First-principles data

crystal, case, theory, result
intermediate in the aqueous oxidation of the Si-Si bond of SiH(OH)2-SiH3 (a cluster model of silicon) by H2O2 with F⁻, "3 further explicit waters, etchant at 1 mol/L, its parts already together, multistep oxidation; at this point: adduct", ωB97M-V/SMD//B3LYP-D4, Wiberg bond index (WBI) for the Si-Si bond to the departing group 0.89; IAO partial charge of the central Si 1.24 e; IAO charge on the leaving Si 0.26 e
the third transition state in the aqueous oxidation of the Si-Si bond of Si(SiH3)F2-SiH3 (a cluster model of silicon) by HO2⁻, "no further explicit waters, etchant at 1 mol/L, multistep oxidation; at this point: Si-O forms, Si-Si breaks and O-O breaks", ωB97M-V/SMD//B3LYP-D4, Wiberg bond index (WBI) for the Si-Si bond to the departing group 0.66; IAO partial charge of the central Si 1.04 e; IAO charge on the leaving Si 0.66 e; Si-O Wiberg bond order (forming bond) 0.14
second transition state in the aqueous oxidation of the Si-Si bond of Si(SiH3)2F-SiH3 (a cluster model of silicon) by H2O2 with HF, "3 further explicit waters, etchant at 1 mol/L, its parts already together, multistep oxidation; at this point: Si-O forms, Si-Si breaks, O-O breaks and 3 H transfers", ωB97M-V/SMD//B3LYP-D4, Wiberg bond index (WBI) for the Si-Si bond to the departing group 0.77; IAO partial charge of the central Si 0.69 e; IAO charge on the leaving Si 0.39 e
the third transition state in the aqueous cleavage of the Si-Si bond of SiH(NH2)2-SiH3 (a cluster model of silicon-rich nitride) by water, "3 further explicit waters, in pure water, associative path; at this point: Si-O forms", ωB97M-V/SMD//B3LYP-D4, Wiberg bond index (WBI) for the Si-Si bond to the departing group 0.91; IAO partial charge of the central Si 1.15 e; IAO charge on the leaving Si 0.30 e; Si-O Wiberg bond order (forming bond) 0.16
first transition state in the aqueous cleavage of the Si-Si bond of SiH(OSiH3)2-SiH3 (a cluster model of silicon's native oxide) by HF2⁻ with NH4⁺, "3 further explicit waters, etchant at 1 mol/L, its parts already together, associative path; at this point: Si-F forms and 2 H transfers", ωB97M-V/SMD//B3LYP-D4, Wiberg bond index (WBI) for the Si-Si bond to the departing group 0.93; IAO partial charge of the central Si 1.21 e; IAO charge on the leaving Si 0.34 e; Si-F Wiberg bond order (forming bond) 0.09
intermediate in the aqueous oxidation of the Si-Si bond of SiH(OSiH3)2-SiH3 (a cluster model of silicon's native oxide) by peracetic acid with HF, "3 further explicit waters, etchant at 1 mol/L, its parts already together, multistep oxidation; at this point: adduct", ωB97M-V/SMD//B3LYP-D4, Wiberg bond index (WBI) for the Si-Si bond to the departing group 0.92; IAO partial charge of the central Si 1.19 e; IAO charge on the leaving Si 0.31 e
first transition state in the aqueous cleavage of the Si-Si bond of Si(OH)3-Si(SiH3)2GeH3 (a cluster model of SiGe) by HF, "3 further explicit waters, etchant at 1 mol/L, associative path; at this point: Si-F forms", ωB97M-V/SMD//B3LYP-D4, Wiberg bond index (WBI) for the Si-Si bond to the departing group 0.86; IAO partial charge of the central Si 1.59 e; IAO charge on the leaving Si -0.21 e; Si-F Wiberg bond order (forming bond) 0.20
transition state in the aqueous cleavage of the Si-Si bond of SiH3-SiH3 (a cluster model of silicon) by water, "2 further explicit waters, in pure water, direct path with no adduct; at this point: Si-O forms, Si-Si breaks and H transfer", ωB97M-V/SMD//B3LYP-D4, Wiberg bond index (WBI) for the Si-Si bond to the departing group 0.38; IAO partial charge of the central Si 0.88 e; IAO charge on the leaving Si -0.15 e; Si-O Wiberg bond order (forming bond) 0.64
the second transition state in the aqueous cleavage of the Si-Si bond of Si(SiH3)(OH)2-SiH3 (a cluster model of silicon) by OH⁻, "6 further explicit waters, etchant at 1 mol/L, associative path; at this point: Si-Si breaks", ωB97M-V/SMD//B3LYP-D4, Wiberg bond index (WBI) for the Si-Si bond to the departing group 0.38; IAO partial charge of the central Si 1.39 e; IAO charge on the leaving Si -0.15 e
intermediate in the aqueous cleavage of the Si-Si bond of SiH(SiH3)(OH)-SiH3 (a cluster model of silicon) by HF2⁻ with NH4⁺, "3 further explicit waters, etchant at 1 mol/L, its parts already together, associative path; at this point: adduct", ωB97M-V/SMD//B3LYP-D4, Wiberg bond index (WBI) for the Si-Si bond to the departing group 0.96; IAO partial charge of the central Si 0.72 e; IAO charge on the leaving Si 0.34 e; Wiberg bond order of the new Si–F bond 0.36
second TS for breaking the Si-Si bond of Si(SiH3)(OH)2-SiH3 (model cluster for silicon) by HF in water, "4 further explicit waters, etchant at 1 mol/L, associative path; at this point: Si-Si breaks and 2 H transfers", ωB97M-V/SMD//B3LYP-D4, Wiberg bond index (WBI) for the Si-Si bond to the departing group 0.18; IAO partial charge of the central Si 1.50 e; IAO charge on the leaving Si -0.25 e